Simulation summary

one Cl atom replacing one O atom in amorphous In-Ga-Zn oxide (In:Ga:Zn atomic ratio 5:1:3), where the host O had bonds of 1.79 Å to Ga, 1.88 Å to Zn and 2.10 Å to In
functional: HSE06
remark: a learned potential made the glass; not checked against measurements; one site in one model
Fermi level, counted upwards from the conduction band minimum, at which the ion takes two electrons and parts into a neutral O vacancy and a distant ion (charge +1): 0.08 eV

dissociation of [Cd(C₃H₂O₄)(H₂O)₆] into [Cd(C₃H₂O₄)(OH)(H₂O)₃]⁻, H⁺ and 2 H₂O in water, ligand, in any protonation state: malonate
functional: ωB97M-V/C-PCM//B3LYP-D4 with no outer waters and a literature proton hydration energy
remark: the same calculation in ωB97M-V/SMD missed its lab check
pK_a at 25 °C: 10.0

fluorinated (-111) face of monoclinic-phase HfO₂ carrying 18.3 fluorine atoms per square nanometer, C atom (bonded to 3 H and C, and to Hf of the surface) of intact adsorbed AlMe2(OiPr), adsorbate coverage of 0.76 per nm²
functional: HSE06 ΔSCF on r2SCAN+rVV10 geometries
remark: not checked against measurements; the surface is metastable, as it has a lower form; a bond of the surface opens
C 1s XPS chemical shift vs. C bonded to 3 H and one C in gaseous Me2Al(OiPr): 2.11 eV

Pd (space group Fm-3m), interstitial Br, most stable site, Br next to 6 Pd, Br taken from Br2 gas
functional: r2SCAN+rVV10 on rescaled r2SCAN geometries
remark: not checked against measurements; run without spin, though r2SCAN would give the crystal moments; the small cell strains the interstitial, raising its energy
dissolution energy neglecting zero-point vibrations: 3.90 eV
solution energy with zero-point vibrational energy (ZPVE) evaluated at the r2SCAN level: 3.93 eV

α-gallium(III) nitride, point defect K_Ga, charge 0, spin 1, about Cs symmetry, nucleus: N with 3 Ga at 1.94 to 1.96 Å and 1 K at 2.35 Å, with the most spin, mean of 2 alike
functional: HSE06
¹⁴N principal hyperfine coupling constant (smallest in magnitude): -4.10 MHz
¹⁴N principal hyperfine coupling constant (middle by magnitude): -4.15 MHz
¹⁴N hyperfine A-tensor eigenvalue with the largest absolute value: 54.9 MHz
core-polarization correction to the ¹⁴N Fermi-contact hyperfine coupling: -20.1 MHz

non-crystalline In-Ga oxide of metal composition In:Ga = 1:5, O atom (bonded to 3 Ga; 2.70 Å from the defect) at an O vacancy with one H 3.2 Å away (charge -1; as H on metal; the missing O was bonded to 3 Ga; the metals nearest to the vacant site are Ga at 1.6 Å, In at 1.8 Å, Ga at 2.1 Å, Ga at 3.1 Å and Ga at 3.4 Å)
functional: HSE06 on r2SCAN geometries
remark: such values missed their lab check; a learned potential made the glass; metals trap two of the electrons, and in HSE06 such forms are almost never as stable as charge +1
C_Q(¹⁷O): 4.69 MHz

five-coordinate site of GaF₃(01-12), reaction Ga(C2H5)2* + F* → Ga vacancy + GaF(C2H5)2(g) at a top Ga atom (originally bonded to 5 F), surface unit cell of 2.01 nm²
functional: RPBE//r2SCAN+rVV10
remark: not checked against measurements; a state may be metastable
desorption energy of the etching product: 0.94 eV

ALD surface step Rh(CH₂CHCH₂)₃* + O* → Rh(CH₂CHCH₂)₂* + CH₂CH(CH₂)O* on Rh(211) with 7.9 nm⁻² of preadsorbed O, 1.78 nm² surface supercell
functional: rev-vdW-DF2
remark: this method missed its lab check on clean surfaces' barriers; the barrier may be far too high, as the path may not begin at the reactant's lowest pose; the surface itself rearranges; the layer rearranges into a higher form than its reference, and a lower one may exist; only an estimate, as no saddle converged; it binds differently on the clean surface; the clean surface's cell may differ in width; the clean surface's value is doubtful
change in transition-state energy from the clean surface, with both energies relative to the gas: 4.42 eV

near-interface N vacancy in SiO₂/Si₃N₄, distance from interface 1 into the amorphous Si₃N₄: 1.8 Å
functional: HSE06
remark: one site in one model; a metastable level; the defect moves or rebonds away from this site; this method missed its lab check
(+1/0) charge transition level above the VBM of amorphous Si₃N₄: 2.47 eV
(0/-1) charge transition level above the VBM of amorphous Si₃N₄: 2.34 eV

pristine Pt(111), surface Pt atom (bonded to 9 Pt, and to 2 C of the adsorbate; 0.1 Å above the adsorbate-free surface's top heavy atom; one of 2 alike) beside intact adsorbed aniline, adsorbate coverage of 0.94 per nm²
functional: r2SCAN+rVV10
min. Pt-Pt bond distance: 2.71 angstrom
longest Pt–Pt bond: 3.03 angstrom
shortest Pt(surface)–C(adsorbate) bond length: 2.14 angstrom
longest surface–adsorbate Pt–C bond: 2.48 angstrom

H-capped 4H-SiC(0001) with 1.0 H per nm² swapped for Cl (one H on every top Si before exchange), removal of one surface atom as SiCl(g), surface unit cell of 0.98 nm²
functional: r2SCAN+rVV10
remark: not checked against measurements; an upper bound; on the hexagonally stacked one of this polytype's two terraces
energy required for removal at the least strongly held site found, any ligands being taken from the surface: 9.52 eV

bond scission in SiClI₃* yielding SiClI₂* + I* on Si-terminated HfSi(210) (axes chosen so that b < c < a)
functional: harmonic transition-state theory on rev-vdW-DF2
remark: this method missed its lab check on barriers; an adsorbate has partly split; a pose with a barely broken bond is lower; it probably has a faster way to split
log10 k_fwd (s⁻¹) at 200 °C: 11.9
log10 k_fwd (s⁻¹) at 300 °C: 12.0
log10 k_fwd (s⁻¹) at 400 °C: 12.1